Calculated properties

| Crystal | Symmetry | System | Functional | Mean atomic volume [Å³ per atom] |
|---|---|---|---|---|
| ScPd<sub>6</sub>Si<sub>2</sub> | P-62m | - | r2SCAN-L | 15.2 |
| MgCd<sub>2</sub>Zn<sub>2</sub>O<sub>5</sub> | Cm | - | HISS | 13.2 |
| Ru<sub>7</sub>Mo<sub>3</sub> | P-6m2 | - | PET-OMat-S (machine-learned potential) | 14.4 |
| Hf<sub>3</sub>Zr<sub>3</sub>N<sub>2</sub> | R32 | external pressure of 9 GPa | N12 | 16.3 |
| NbW6 | C2/m | - | DFT-LDA | 15.7 |
| WCu8 | I4/mmm | - | r²SCAN | 12.1 |
| GeCl<sub>3</sub> | R-3 | external pressure of 1 GPa | r2SCAN+D3(BJ) | 27.2 |
| Hf<sub>2</sub>OF<sub>5</sub> | Immm | - | GGA-PBEsol | 17.1 |